Computed values

## separation of gas-phase Sn(OAc) into neutral Sn and OAc fragments
PBE0-D3(BJ)//ωB97X-D3(BJ) results
remark: not checked against measurements; an atom's spin-orbit lowering may be too small
dissociation energy at 0 K: 3.90 eV